First-principles data

## Sn$_{2}$As$_{2}$Te$_{5}$ in P$\bar{3}$m1
optB86b-vdW results
formation enthalpy: -0.12 eV atom⁻¹

## WMn16Rh15Si16 in Cm
DFT-r2SCAN results
formation enthalpy: -0.67 eV atom⁻¹

## CoV$_{3}$O$_{8}$ (cobalt vanadium oxide) in Iba2
r2SCAN+U results
formation enthalpy: -2.22 eV atom⁻¹

## Zn2GeON2 in P63mc
DFT-r2SCAN results
formation enthalpy: -0.77 eV atom⁻¹